## Sc2O3 in Pna21, No. 33
r2SCAN shifted to the HSE06 gap results
direct absorption edge (α = 1 μm⁻¹): 6.12 eV
calculated offset of the absorption onset above the band gap: 0.13 eV
direct absorption edge (α = 10 μm⁻¹): 6.39 eV
optical absorption coefficient for vertical transitions at a wavelength of 589 nm: 0.00 per μm
ideal solar cell efficiency for a 0.5 μm thick absorber with direct absorption only: 0.0 %

## VCr5Ge2 in P-4m2
DFT-r2SCAN results
electric field gradient Vzz at V: 0.64 ×10²¹ V/m²
asymmetry parameter of the electric field gradient at V: 0.00
magnitude of e²qQ/h at the V site: 0.810 MHz
highest NQR transition frequency for V: 0.174 MHz
electric field gradient Vzz at Ge: -0.81 ×10²¹ V/m²
asymmetry parameter of the electric field gradient at Ge: 0.60

## ZnSbO2Br in P21/m, No. 11
r2SCAN+rVV10 results
⟨q_Bader⟩(Zn): 1.26 e
⟨q_Bader⟩(Sb): 1.94 e
⟨q_Bader⟩(O): -1.30 e
⟨q_Bader⟩(Br): -0.61 e

## FrAsP2O8 in P-3, No. 147
DFT-HSE06 results
calculated E_gap: 5.43 eV

## Pd13Te3 in Fd-3m, No. 227
DFT-r2SCAN results
remark: metallic, and in good metals electrons carry most of the heat
electronic contribution to the thermal conductivity at room temperature (Wiedemann–Franz law): 16 W m⁻¹ K⁻¹
Pugh's ratio B/G: 6.16
longitudinal wave speed cL: 4.01 km/s
S-wave velocity VS: 1.46 km/s
average sound velocity: 1.66 km/s
Debye temperature θD: 195 K
κph,min: 0.60 W m⁻¹ K⁻¹

## K6MnS4 in P63mc, No. 186
r2SCAN+rVV10 results
average electron effective mass: 0.52 m_0

## Ag6SiO4(SeO4) in I41/amd, No. 141
DFT-r2SCAN results
Pugh's ratio B/G: 3.39
longitudinal wave speed cL: 4.20 km/s
S-wave velocity VS: 1.93 km/s
average sound velocity: 2.18 km/s
Debye temperature θD: 269 K
κph,min: 0.77 W m⁻¹ K⁻¹

## Ra(HF2)2 in Fddd
DFT-r2SCAN results
⟨q_Bader⟩(Ra): 1.80 e
⟨q_Bader⟩(H): 0.74 e
⟨q_Bader⟩(F): -0.82 e

## Tl3I2Br in Immm, No. 71
r2SCAN+rVV10 results
⟨V_Bader⟩(Tl): 33.5 Å^3
⟨V_Bader⟩(I): 49.6 Å^3
⟨V_Bader⟩(Br): 40.0 Å^3

## Sc2HfIr5B2 in P4/mbm, No. 127
DFT-r2SCAN results
imaginary part of the interband dielectric function at 0.5 eV: 23
imaginary part of the interband dielectric function at 0.75 eV: 19
imaginary part of the interband dielectric function at 1 eV: 14
imaginary part of the interband dielectric function at 1.25 eV: 19
imaginary part of the interband dielectric function at 1.5 eV: 22
imaginary part of the interband dielectric function at 2 eV: 19

## Ca3V2O8 in C2/m, No. 12
r2SCAN + spin-orbit coupling results
valence-band spin-splitting energy: 0.00 meV
VB spin-splitting coefficient α: 0.00 eV Å
energy separation of the spin-split conduction bands: 0.00 meV
conduction-band spin-splitting coefficient α: 0.00 eV Å

## TiNbSnC in P-3m1, No. 164
DFT-r2SCAN results
mean imaginary dielectric constant ε₂ due to interband transitions at wavelengths of 800 to 2500 nm: 36

## FeRu3 in Pmmn, No. 59
DFT-r2SCAN results
single-crystal elastic constant C44: 130 GPa
single-crystal elastic constant C55: 137 GPa
single-crystal elastic constant C66: 132 GPa

## Fe5Ni4 in I4/mmm
DFT-r2SCAN results
Ni magnetic moment: 0.75 Bohr magnetons

## PtGe2 in P21/c, No. 14
DFT-r2SCAN results
wavelength at the reflectance minimum: 540 nm
reflectance at the dip: 45 %

## C15H14BrNO in P-1
r2SCAN+rVV10 shifted to the HSE06 gap results
direct absorption edge (α = 1 μm⁻¹): 4.62 eV
calculated offset of the absorption onset above the band gap: 0.15 eV
direct absorption edge (α = 10 μm⁻¹): 4.68 eV
optical absorption coefficient for vertical transitions at a wavelength of 589 nm: 0.00 per μm
ideal solar cell efficiency for a 0.5 μm thick absorber with direct absorption only: 0.0 %